Computed values

DFT-HSE06 predicts that Bi2LaMgNi2 in P-3m1 has a frequency of the lowest Γ-point optical mode (negative values denote imaginary frequencies) of 56.89 1/cm.